According to PBE+D3(BJ), lithium hydroxide in #129 has a frequency of the lowest Γ-point optical mode (negative values denote imaginary frequencies) of 289.0 cm-1, a mean high-frequency relative permittivity of 2.372, a n_avg (long-wavelength limit, mean over directions) of 1.540 and a birefringence (n_e − n_o) of -0.040. Experimentally, it has a refractive index of 1.464.
At the DFT-HSE06 level, hafnium titanate in #109 shows a theoretical E_g (direct) of 4.160 eV.
According to DFT-PBEsol, Bi₂ScAlO₆ in #123 has a formation energy per atom of -2.09 eV per atom.
According to DFT-PBEsol, NaLiAl₂Se₄ in #20 has a frequency of the lowest Γ-point optical mode (negative values denote imaginary frequencies) of 21.95 cm-1.
At the revPBE level, ScInN₂ in #156 (at a pressure of 5 GPa) (remark: doubtful) shows an orientationally averaged effective hole mass (harmonic average) of 1.356 m_e.
According to DFT-PBE, Be₂NiZnAl₂ in #6 (at a pressure of 12 GPa) has a DOS near E_F (about ±0.4 eV) of 0.304 states/eV per atom.
According to DFT-PBEsol, YAlZrO₅ in #38 (at a pressure of 6 GPa) has an orientationally averaged effective hole mass (harmonic average) of 1.850 m_e.
At the DFT-PBEsol level, KScPb₂O₆ in #38 (at a pressure of 10 GPa) shows a DOS near E_F (about ±0.2 eV) of 0.021 states/eV per atom.
At the PW91 level, RbAlO2 in Fd-3m (+2.4% biaxial strain in the (001) plane, other dimensions held) shows a theoretical VBM–CBM gap of 3.26 eV.
According to SevenNet-0 (machine-learned potential), Ni₂AlAs in #26 (+3% (100) biaxial strain, out-of-plane dimension fixed) has an E_strain of 20.26 meV/atom and an average in-plane stress (tensile positive) of 7.713 GPa.
At the PET-OMat-S (machine-learned potential) level, Nb₅C₆ in #193 shows a cell volume per atom of 12.2 Å³ per atom.
At the DFT-PBEsol level, MgZn₃O₄ in #115 (uniaxially strained by +4.5% along [110], zero transverse strain) (remark: doubtful) shows an E_strain of 12.14 meV/atom.
According to DFT-PBEsol, YScN₂ in #123 has a cell volume per atom of 12.8 Å³ per atom.
According to DFT-PBE, TiVO₃ in #148 has a cell volume per atom of 10.4 Å³ per atom.
According to DFT-PBE, Ni₂Ag₃Cu₂Ga in #47 (at a pressure of 12 GPa) has a density of states at the Fermi energy of 0.273 states/eV per atom.
At the DFT-r2SCAN level, Na₂OsCl₃Br₃ in #42 shows a theoretical VBM–CBM gap of 0.00 eV.
At the DFT-PBE level, MgZn₂S₃ in #156 shows a theoretical E_g (direct) of 2.374 eV.
At the DFT-HSE06 level, InAlPSb in #25 shows a theoretical VBM–CBM gap of 0.82 eV.
At the DFT-PBEsol level, Mn3O4 in Fdd2 (-2.4% uniaxial strain along [001], other dimensions held) (remark: doubtful: differences from other cells or methods may come from unequal k-meshes, smearings or other settings) shows a largest single-site spin moment (m_max) of 3.514 μ_B. When unstrained Mn3O4 (hausmannite, I41/amd) is measured, the ordered moment is 3.25 μB (for Mn, 4.7 K, octahedral B' site).
According to WC, Zr₂NbO₆ in #71 has a DOS near E_F (about ±0.2 eV) of 0.622 states/eV per atom.
At the DFT-PBEsol level, BaPd₂PAs in #123 (+2% isotropic strain within the (001) plane) (remark: doubtful) shows a c of 11.19 Å.
At the PET-MAD-S 1.6 (machine-learned potential) level, MgSnSiO₅ in #38 (uniaxially strained by +0.8% along [001]) shows an E_strain of 0.459 meV/atom and a σ_uniaxial (tensile > 0) of 1.683 GPa.
According to rVV10, WTa₃Se₄Te₄ in #156 (uniaxially strained by +1.5% along [0001], zero transverse strain) (remark: doubtful) has a DOS near E_F (about ±0.4 eV) of 0.602 states/eV per atom.
According to DFT-r2SCAN, Ag2In in Cm (+1.2% biaxial strain in the (001) plane) has a cell volume per atom of 19.3 Å³ per atom.
At the DFT-PBEsol level, cubic perovskite calcium hafnate shows a CBM effective mass of 0.49 m_e.
At the PET-MAD-S 1.6 (machine-learned potential) level, CaZnSeTe in #160 shows an elastic modulus C11 of 18.08 GPa, an elastic modulus C12 of 93.58 GPa, an elastic modulus C13 of 30.03 GPa, an elastic modulus C33 of 88.57 GPa and an elastic modulus C44 of -27.29 GPa.
At the PBE+D3(BJ) level, W₃MoS₂Se₆ in #156 (+0.8% isotropic strain within the (0001) plane) shows a strain perpendicular to the (0001) plane of -0.296 %.
At the DFT-PBEsol level, bismuth antimonide in #225 shows a formation energy per atom of 0.03 eV per atom.
According to RPBE, Mg₂HgSTe₂ in #156 has a theoretical VBM–CBM gap of 0.65 eV.
At the DFT (LDA) level, PbHgSeTe in #156 shows a theoretical density of 7.352 g/cm3, an average nearest-neighbor distance of 2.781 Å, an a of 4.329 Å, a c of 8.549 Å and a Hg-site bond length averaged over the 4 nearest neighbours of 2.685 Å.
According to PBE+U, MnFeAl₄O₈ in #119 has an a of 5.826 Å and a c of 8.343 Å.
At the DFT (LDA) level, PbAs₂S₂Te₂ in #166 shows a cell volume per atom of 24.9 Å³ per atom.